DFT results

r2SCAN meta-GGA predicts that rammelsbergite (nickel diarsenide) ((001) biaxial strain, ε∥ = +1.6%, ε⊥ = 0) has a mean nearest-neighbour distance of 2.382 Å, a minimum first-shell coordination distance d_min of As of 2.382 Å and a maximum distance from As to its first-shell neighbors of 2.477 Å.